Computed values

formula, space group, system, method, N K-edge XANES first-peak cross section (full core hole) [Mb]
Cr1 Ga2 Hf6 Mn3 N2, "R-3m, #166", "element: N, hole: whole", "r2SCAN, with a whole hole", 1.837